Simulation summary

HSE06 on r2SCAN geometries predicts that an O atom (bonded to 1 In, 1 Ga and 1 Zn; 2.88 Å from the defect) at interstitial H (charge -1; as a hydroxyl; nearest metals Zn at 2.5 Å, Zn at 2.5 Å, Zn at 3.2 Å, Ga at 3.6 Å and In at 3.6 Å) in underdense amorphous InGaZnO<sub>4</sub> of density 4.75 g/cm³ (remark: such values missed their lab check; a learned potential made the glass; metals trap two of the electrons, and in HSE06 such forms are almost never as stable as charge +1) has a quadrupole coupling C_Q of ¹⁷O of 3.64 MHz.